Computed values

1. monoclinic ZrO2 [P21/c], Si on Zr's site next to Y on Zr's site, charge 0, spin 1/2, about C1 symmetry, nucleus: Zr with 7 O at 2.03 to 2.28 Å, 4.24 Å from the atom with the most spin: hybrid DFT (HSE06) (remark: a lower, rearranged state exists; the isotropic part is numerically unsure by about 3 MHz; the isotropic part lacks core polarization) ⁹¹Zr Fermi contact term A_iso -26.6 MHz